Computed values

crystal; space group; system; method; remark; result
CaRhIn(001) surface; Pnma; Ca-terminated, with Rh beneath; r2SCAN; -; average surface stress (f_xx + f_yy)/2 (positive in tension) 0.7 N/m
tetragonal SrHfO3; I4/mcm; Ni on Hf's site; r²SCAN with HSE06 band edges; The perfect crystal gains by a distortion that a defect or a carrier set off in another calculation, so it is probably unstable at 0 K, and these numbers are for the undistorted form; no. of unpaired electrons for defect charge -3 1